| Compound | Functional | Remark | log10 of the forward rate constant in s⁻¹ at 200 °C | log10 of the forward rate constant in s⁻¹ at 300 °C | log10 of the forward rate constant in s⁻¹ at 400 °C | log10 of the reverse rate constant in s⁻¹ at 300 °C, per site at unit coverages |
|---|---|---|---|---|---|---|
| CH₃CH₂CH₂CH* → CH₃CH₂CH₂C* + H* on Rh(211) | harmonic transition-state theory on r2SCAN+rVV10//rev-vdW-DF2 | the same calculation in rev-vdW-DF2 missed its lab check on barriers; the slab's lower magnetic state isn't used | 11.8 | 11.9 | 12.0 | 4.4 |
| MoO₂F* → MoO₂* + F* on Mo(111) | harmonic transition-state theory on r2SCAN+rVV10//rev-vdW-DF2 | the same calculation in rev-vdW-DF2 missed its lab check on barriers; the saddle has no imaginary mode on a rigid slab | 9.0 | 9.7 | 10.3 | 12.1 |
| the reaction CFO* → CO* + F* on Ru(0001) | harmonic transition-state theory on rev-vdW-DF2 | this method missed its lab check on barriers | 9.7 | 10.2 | 10.6 | -0.1 |
| Ir(CH₂CHCHCH₂)* → Ir(CH₂CHCCH₂)* + H* on Ir(111) | harmonic transition-state theory on RPBE//rev-vdW-DF2 | - | -1.0 | 1.3 | 2.8 | 6.1 |
| cleavage of hydrogen from surface-bound COOH, with CO₂ and H both staying adsorbed, on tetragonal MoSi₂(112) terminated by silicon | harmonic transition-state theory on r2SCAN+rVV10//rev-vdW-DF2 | the same calculation in rev-vdW-DF2 missed its lab check on barriers | 12.0 | 12.2 | 12.4 | 4.2 |
| the reaction CHCHCHCHC* → CHCCHCHC* + H* on Al-terminated θ-CuAl2(001) | harmonic transition-state theory on RPBE//rev-vdW-DF2 | - | 7.3 | 8.4 | 9.1 | 5.4 |